crystal, symmetry, system, theory, summed spin population Σρ(Cl) [electrons], summed spin population Σρ(O) [electrons], summed spin population Σρ(Ta) [electrons], summed spin population Σρ(Zr) [electrons]
monoclinic ZrO2, "P2_1/c, monoclinic", "pair made of a Cl dopant on an O site and a Ta dopant on a Zr site, S = 1/2 center of charge +1 and roughly C1 symmetry, on the O site coordinated by 3 Zr at 2.09 Å on average", HSE06 hybrid DFT, 0.03, 0.24, 0.64, 0.09